Calculated properties

orthorhombic chromium boride (Cr₅B₆) (Cmmm); r2SCAN; atomic volume: 8.1 A^3/atom
CuZr5Te4 (P-6m2); r2SCAN+rVV10; atomic volume: 23.0 A^3/atom